isolated Mn adatom on Cu(110) under 1.5% biaxial tensile strain / transition-state theory on r²SCAN+rVV10 (remark: not checked against measurements) / surface-diffusion hop rate per path, lowest-barrier direction, 25 °C: 1.3e+10 s⁻¹ / surface-diffusion hop rate per path, lowest-barrier direction, 100 °C: 3.5e+10 s⁻¹